DFT results

Compound, Space group, Functional, Volume [Å^3/atom]
BCo2Tc, Cmcm, r2SCAN meta-GGA, 10.1
CuMgMo2N3, P3m1, r2SCAN meta-GGA, 10.2
InNi6Pd8, Cmmm, r2SCAN meta-GGA, 13.5
Ga3InS6, Pc, r2SCAN+rVV10, 22.4